With ωB97M-V//ωB97X-D3(BJ), we obtain for gaseous C6H5F (name: fluorobenzene) a proportion of C 2p character in the vertically ionised molecular orbital of 89 %, a proportion of F 2p character in the vertically ionised molecular orbital of 9 % and a r<sub>rms</sub> (ionized orbital, vertical ionization) of 1.8 angstrom.